DFT results

1. reaction Ru(EtCp)(dmpd)* → Ru(CH3C(CH2)CHC(CH2)CH2)(EtCp)* + H* on Ru(10-15) precovered with 5.9 O per nm², 1.69 nm² cell, dmpd: 2,4-dimethylpentadienyl: harmonic transition-state theory on r2SCAN+rVV10//rev-vdW-DF2 (remark: the same calculation in rev-vdW-DF2 missed its lab check on clean surfaces' barriers; the layer rearranges into a higher form than its reference, and a lower one may exist; the search may have missed a lower arrangement of the layer; may be too fast, as any rise to the separated fragments isn't counted) log10 of the forward rate coefficient in s⁻¹ at 200 °C 2.5, log10 of the forward rate coefficient in s⁻¹ at 300 °C 4.2, log10 of the forward rate coefficient in s⁻¹ at 400 °C 5.5
2. splitting of CHCHCCHCHCHCC* into co-products CHCCHCHCHCC* and CH* on the (100) face of rhodium: harmonic transition-state theory on rev-vdW-DF2 (remark: this method missed its lab check on barriers) log10 of the forward rate coefficient in s⁻¹ at 200 °C 2.0, log10 of the forward rate coefficient in s⁻¹ at 300 °C 4.1, log10 of the forward rate coefficient in s⁻¹ at 400 °C 5.5, 300 °C reverse rate constant per site at unit coverages, log10(k/s⁻¹) -1.8